Simulation summary

1. SnSi4C3Ge2 (space group Cm), Sn_Si[0] center (site 3 of 4), supercell of 30 atoms: PBEsol average outward displacement of the defect's nearest neighbors 0.251 Å, maximum host-atom displacement 0.251 Å
2. K2TaNbO6 (space group Pm), v_K[0] center, supercell of 30 atoms: PBEsol average outward displacement of the defect's nearest neighbors 0.023 Å